First-principles data

formation of [Ru(C3H4N2)2(H2O)4]³⁺ from [Ru(C3H4N2)(H2O)5]³⁺ and C3H4N2 in water with loss of H2O, ligand, in any protonation state: imidazole | PBE0-D3(BJ)/SMD//B3LYP-D4 with 12 explicit outer waters (remark: the same calculation in ωB97M-V/SMD missed its lab check; the method's mean absolute error on like measurements is 2.2 log units) | log10 of the association constant at 25 °C: 9.2